Rb2Na2MgCd3Bi4 in Fmm2 | r2SCAN | B0 18 GPa
AgAl4Ba2Mg in C2/m | r2SCAN | B0 40 GPa
Ge2N8SiSn3 in Cm | SevenNet-l3i5+D3(BJ) (machine-learned potential) | B0 203 GPa
Mg2O2S3Zn3 in P1 | HSE06 | B0 89 GPa
Mg4N2HF in Imma | PET-MAD-S 1.6 (machine-learned potential) | B0 96 GPa
CrN2Ni in I-42d | SevenNet-l3i5 (machine-learned potential) | B0 134 GPa
AlH6Lu in Fm-3m | PBEsol | B0 48 GPa
Cu9LiNi2 in P-3m1 | r2SCAN | B0 153 GPa
NbSi2Ti2 in P4/mbm | PET-MAD-S 1.6 (machine-learned potential) | B0 145 GPa
BaSrCoVO6 in F-43m | r2SCAN | B0 185 GPa
AlAs3Ga2In3Sb3 in P31m | r2SCAN | B0 56 GPa
BInNiRh2 in P4/mmm | PBEsol | B0 210 GPa
Al2BaMg6 in P4/mmm | HSE06 | B0 38 GPa
In2Si2O7 in Fd-3m | r2SCAN | B0 262 GPa
Ir2TaTi in P4/mmm | PET-OMat-S (machine-learned potential) | B0 241 GPa
Ni4RhTa in F-43m | r2SCAN | B0 260 GPa
CoCuSn4 in P4/mmm | PBEsol | B0 89 GPa
AlCo2Fe in I4/mmm | PBEsol | B0 209 GPa
TiTaNbRu3 in P4mm | PBEsol | B0 244 GPa
Al3Co2Si in Fd-3m | PET-OMat-S (machine-learned potential) | B0 144 GPa
Ni2RuW in P4/mmm | r2SCAN | B0 288 GPa
Ag4CoIr3Te8 in R-3m | MACE-MPA-0 (machine-learned potential) | B0 69 GPa
AsCdPbSb in I212121 | PET-MAD-S 1.6 (machine-learned potential) | B0 42 GPa
Hf3In5Zn2Zr in Pm | PBEsol | B0 103 GPa
Cu2MgSe4Sn in P-42m | MACE-MPA-0 (machine-learned potential) | B0 51 GPa
HfNi2Ru4Zn in Amm2 | r2SCAN | B0 220 GPa
AsLaO8ScV in I-4m2 | PET-MAD-S 1.6 (machine-learned potential) | B0 124 GPa
SrGeS3 in Pm-3m | PBEsol | B0 70 GPa
Cu2InS2Se in Cc | PBEsol | B0 78 GPa
Zr2Si (dizirconium silicide) in P-62m | PET-MAD-S 1.6 (machine-learned potential) | B0 112 GPa
AuBa2Sr6 in Fm-3m | PET-OMat-S (machine-learned potential) | B0 12 GPa
AsNi5Te2 in I4/mmm | rVV10 | B0 45 GPa